Simulation summary

Formula, Case, Method, Remark, Harmonic wavenumber [cm-1]
amorphous SiO2 with 4.1 OH per nm², "band of the Si-O stretch of OH bonded to Si (mixed with the bend of OH bonded to Si; motion of the slab's own bonds; the lower in wavenumber of 2 such; one mode per cell) at the reacting site after the step O-H* + O-Ru(EtCp)* → (O)2Ru* + EtCpH (earlier: Ru(EtCp)(dmpd) binds at O-H and loses dmpd as Hdmpd; dmpd = 2,4-dimethylpentadienyl), 1.5 nm² cell", rev-vdW-DF2, "such values missed their lab check in r2SCAN+rVV10; one small patch, and a learned potential made the glass; the product may have lower forms", 827